- LiBeP (space group F-43m): hybrid DFT (HSE06) theoretical band gap 1.76 eV
- UCoC2 (space group Amm2): DFT (r2SCAN) formation energy -0.17 eV per atom
- HfGeS (space group P4/nmm): DFT (r2SCAN) formation energy -1.18 eV per atom
- LiSmS2 (space group R-3m): r2SCAN+rVV10 (remark: 4f moments left out) net magnetic moment 0.00 μB per atom